Calculated properties

Ba4CaO6Sr (space group C2/m, #12); HSE; energy of mixing from Sr5CaO6 and Ba5CaO6 in the C2/m structure 10.76 meV/atom